compound  space group  case  functional  remark  result  experimental value
TaC (tantalum carbide)  P63mc  neutral vacancy on the tantalum sublattice (V_{Ta}) (site 1 of 2), 32-atom cell, C-rich  GGA-PBEsol  -  formation energy E_f 4.41 eV  -
rhombohedral LaOF  R-3m  (0001) surface, 13.4 Å film  PBEsol+D3(BJ)  -  surface energy γ 1.31 J/m²  -
KSn2Cl5  Fmmm  -  GGA-PBE  -  lattice parameter along the a axis 11.47 Å; lattice parameter b 11.47 Å; c lattice constant 14.43 Å  -
AlAs (aluminum arsenide)  -  -  PET-OMat-S (machine-learned potential)  -  longitudinal sound velocity vl (polycrystalline) 5.775 km s⁻¹; shear sound speed (polycrystalline) 3.330 km s⁻¹; elastic-constant Debye temperature TD 384.0 K  longitudinal speed of sound 5.7 km/s (approximate, derived from GaAs/AlAs superlattice line frequencies with elastic model, along growth axis, Raman folded acoustic phonons), Debye temperature 417 K (sphalerite)
MgCdZnO3  P3m1  neutral vacancy on the zinc sublattice (V_{Zn}), 24-atom cell, from the pure elements  GGA-PBEsol  -  formation energy E_f 5.04 eV  -
K2AgTaS4  Fddd  (010) surface, 10.1 Å film  LDA  -  electron affinity χ 3.52 eV  -
rhombohedral perovskite cesium germanium bromide  -  gallium atom occupying a germanium lattice site (Ga_{Ge}), 1 in 7  PBE+D3(BJ)  -  calculated maximum gap around the Fermi energy 0.206 eV; calculated energy gap between occupied and unoccupied states 0.000 eV  -
Y3TiO6  R3  -  GGA-PBEsol  doubtful: it includes the strain energy of another functional's geometry  formation energy referenced to the R-3c phases of Y2O3 and Ti2O3 77.95 meV/atom  -
(110) Fe3Co2Ni surface  P4/mmm  4.1 Å film  GGA-PBE  -  ⟨dNN⟩ 2.370 Å; geometric slab thickness excluding atomic radii 2.132 Å; shortest interatomic distance 2.363 Å  -
SiO2 (silica)  Cc  (010) surface plane, 8.8 Å film  SevenNet-0 (machine-learned potential)  -  surface energy γ 1.67 J/m²  SiO2 (amorphous): mean surface energy 0.26 J/m² (296 K, total surface energy, anhydrous, heat of solution)
γ-lithium aluminate  -  -  HSE  -  calculated electronic band gap 6.53 eV  -
ordered AlTe0.5Se0.5  P-6m2  -  r²SCAN+D4  -  hole effective mass (harmonic mean over directions) 0.450 m_0; polycrystalline shear modulus in the Voigt-Reuss-Hill approximation 15.90 GPa; E_VRH 39.62 GPa; single-crystal elastic constant C11 85.95 GPa; single-crystal elastic constant C12 22.31 GPa; single-crystal elastic constant C13 7.42 GPa  -